{"formula": "α-Ga2O3", "sg": "R-3c", "case": "interstitial Ni, charge +2, 2 unpaired electrons", "xc": "PBEsol", "minimum principal value of the onsite force-constant tensor Φii of the nickel atom [eV/Å²]": 16.3, "Ni self-force constant in the principal direction of intermediate stiffness [eV/Å²]": 16.3, "maximum principal value of the onsite force-constant tensor Φii of the nickel atom [eV/Å²]": 21.8}